amorphous InGaZnO4 (cooled at 270 K/ps), O atom (neighbours Ga at 1.86 Å (which has 5 O), Ga at 1.86 Å (3 O), Ga at 2.16 Å (5 O); 3.13 Å from the defect) at an O vacancy (charge 0; the missing O was bonded to 1 In and 2 Ga; nearest metals Ga at 1.4 Å, Ga at 1.5 Å, In at 2.3 Å, In at 3.3 Å and In at 3.7 Å) by r2SCAN (remark: such values missed their lab check; a learned potential made the glass; includes a lasting rearrangement of the glass) => ¹⁷O C_Q 5.96 MHz, electric field gradient asymmetry parameter 0.57